Simulation summary

CaSnN2 [R-3m], neutral Sn vacancy, 28-atom cell, from the pure elements; r2SCAN; defect formation energy 7.25 eV
CaMg$_5$Y$_4$ [P4/mmm], neutral antisite Y on the Mg sublattice (YMg) (site 2 of 3), 40-site supercell, all Δμ = 0 relative to the elemental phases; PBEsol; defect formation energy 0.84 eV
NbAuAl [P$\bar{6}$m2], neutral antisite Au on the Nb sublattice (AuNb), 36-site supercell, all Δμ = 0 relative to the elemental phases; MACE-MPA-0 (machine-learned potential); defect formation energy 0.21 eV
BeHgGeSe$_4$ [I$\bar{4}$], neutral vacant Ge site (VGe), 35-site supercell, all Δμ = 0 relative to the elemental phases; r2SCAN; defect formation energy 4.57 eV
Sr2MgIn7 [P-4m2], neutral C interstitial, 30-atom cell, from the pure elements; HSE06 (remark: doubtful: it includes the strain energy of another functional's geometry); defect formation energy 3.62 eV
In4BSb5 [Cm], neutral O interstitial, 30-atom cell, from the pure elements; r2SCAN; defect formation energy -3.10 eV
Zr$_3$PdZn$_8$ [Cm], neutral vacant Zn site (VZn) (site 1 of 4), 36-site supercell, all Δμ = 0 relative to the elemental phases; BEEF-vdW (remark: doubtful: it includes the strain energy of another functional's geometry); defect formation energy 0.67 eV
ordered CaIrGe$_{0.5}$Si$_{0.5}$ [P4mm], neutral H in an interstitial position (H$_{i}$), 24-site supercell, all Δμ = 0 relative to the elemental phases; TM (remark: doubtful: it includes the strain energy of another functional's geometry); defect formation energy -0.47 eV
TiTaRuCo$_5$ [Pmm2], neutral vacant Co site (VCo) (site 5 of 5), 32-site supercell, all Δμ = 0 relative to the elemental phases; PBEsol (remark: doubtful: the cells may be in different spin or electronic states, so their differences needn't come from the stated change); defect formation energy 2.33 eV
MoVSe$_4$ [Pmma], neutral vacant Mo site (Va$_{Mo}$), 24-site supercell, all Δμ = 0 relative to the elemental phases; PET-OMat-S (machine-learned potential) (remark: doubtful: it includes the strain energy of another functional's geometry); defect formation energy 4.04 eV
CaCuAs [P31m], neutral vacant Ca site (VCa), 27-site supercell, all Δμ = 0 relative to the elemental phases; SevenNet-0 (machine-learned potential); defect formation energy 2.87 eV
K2UO4 [I4/mmm], neutral K vacancy, 35-atom cell, from the pure elements; SevenNet-0 (machine-learned potential); defect formation energy 2.92 eV
ordered In$_{0.5}$Ga$_{0.5}$As [I$\bar{4}$2m], neutral vacant Ga site (VGa) (site 2 of 2), 32-site supercell, all Δμ = 0 relative to the elemental phases; HSE06 (remark: doubtful: it includes the strain energy of another functional's geometry); defect formation energy 4.21 eV
In$_2$SnMoO$_8$ [Cmmm], neutral antisite Sn on the In sublattice (SnIn), 24-site supercell, all Δμ = 0 relative to the elemental phases; LDA (remark: doubtful: it includes the strain energy of another functional's geometry); defect formation energy -0.72 eV
Y$_4$Ni$_2$InSn$_4$ [P$\bar{1}$], neutral vacant Y site (VY) (16-fold site), 33-site supercell, all Δμ = 0 relative to the elemental phases; vdW-DF-cx (remark: doubtful: it includes the strain energy of another functional's geometry); defect formation energy 3.42 eV
Y$_8$CoIn$_3$ [P6$_3$mc], neutral Y self-interstitial (Y$_{i}$), 24-site supercell, all Δμ = 0 relative to the elemental phases; SCAN (remark: doubtful: it includes the strain energy of another functional's geometry); defect formation energy 3.42 eV
ordered In$_{0.5}$Ga$_{0.375}$Al$_{0.125}$P [Pm], neutral antisite Ga on the P sublattice (GaP) (site 6 of 8), 32-site supercell, all Δμ = 0 relative to the elemental phases; r2SCAN+D3(BJ)-ATM (remark: doubtful); defect formation energy 2.90 eV
SnGe6STe6 [Cm], neutral Ge vacancy (site 6 of 6), 42-atom cell, from the pure elements; PBEsol; defect formation energy 0.49 eV
ordered Zr$_{1.5}$Ti$_{1.5}$TaSi$_4$ [Pm], neutral vacant Ti site (VTi) (site 3 of 3), 32-site supercell, all Δμ = 0 relative to the elemental phases; rMS-RPBEl (remark: doubtful: it includes the strain energy of another functional's geometry); defect formation energy 2.79 eV
ordered Ga$_{0.8}$Al$_{0.2}$Sb [I$\bar{4}$m2], neutral vacant Al site (VAl), 50-site supercell, all Δμ = 0 relative to the elemental phases; PET-OMAD-S+D3(BJ) (machine-learned potential); defect formation energy 1.78 eV
Al2Te2ClI [Cm], neutral chlorine monovacancy, 36-atom supercell, elemental reference states; PET-OMat-S (machine-learned potential) (remark: doubtful: it includes the strain energy of another functional's geometry); defect formation energy 3.36 eV
Sn3PtS5Te3 [Cm], neutral O interstitial, 24-atom cell, from the pure elements; PBEsol (remark: doubtful: it includes the strain energy of another functional's geometry); defect formation energy -1.16 eV
BaCaPt2Ga2 [P-3m1], neutral Ca vacancy, 24-atom cell, from the pure elements; OFR2 (remark: doubtful: it includes the strain energy of another functional's geometry); defect formation energy 3.03 eV
Ni$_2$CuAl$_4$ [R3m], neutral antisite Cu on the Ni sublattice (CuNi) (next to 3 Al, 3 Cu and 6 Ni), 28-site supercell, all Δμ = 0 relative to the elemental phases; PET-OMat-S (machine-learned potential); defect formation energy 0.20 eV
In$_5$GaP$_5$Sb [Pmm2], neutral vacant P site (VP) (site 4 of 5), 24-site supercell, all Δμ = 0 relative to the elemental phases; MS1 (remark: doubtful: it includes the strain energy of another functional's geometry); defect formation energy 2.71 eV
Mg$_2$MnAu$_9$ [P4/mmm], neutral antisite Mg on the Au sublattice (MgAu) (site 1 of 4), 24-site supercell, all Δμ = 0 relative to the elemental phases; r2SCAN+rVV10 (remark: doubtful: it includes the strain energy of another functional's geometry); defect formation energy -0.62 eV
V$_6$Mo$_5$Ir [Immm], neutral antisite Mo on the vanadium sublattice (Mo$_{V}$) (8-fold site), 24-site supercell, all Δμ = 0 relative to the elemental phases; r2SCAN+D3(BJ)+SOC (remark: doubtful: it includes the strain energy of another functional's geometry); defect formation energy 0.35 eV
SbSe$_2$, neutral antisite Sb on the Se sublattice (SbSe) in a sheet, 48-atom host supercell, Se-rich regime; MS0 (remark: doubtful: it includes the strain energy of another functional's geometry); defect formation energy -0.20 eV
Rh$_7$Co [Fm$\bar{3}$m], neutral vacant Co site (VCo), 32-atom host supercell, Rh-rich regime; r2SCAN (remark: not the ground state); defect formation energy 1.56 eV
Ba$_2$Sr$_8$Mg [P4/mmm], neutral vacant Sr site (VSr) (site 2 of 3), 33-site supercell, all Δμ = 0 relative to the elemental phases; PBEsol; defect formation energy 1.04 eV
HfRuNiSi$_2$ [I$\bar{4}$m2], neutral antisite Ni on the Hf sublattice (NiHf), 25-site supercell, all Δμ = 0 relative to the elemental phases; BLYP (remark: doubtful: it includes the strain energy of another functional's geometry); defect formation energy 2.02 eV
TaVRuAl [F$\bar{4}$3m], neutral antisite vanadium on the Ru sublattice, 32-site supercell, all Δμ = 0 relative to the elemental phases; PBEsol (remark: doubtful); defect formation energy 0.74 eV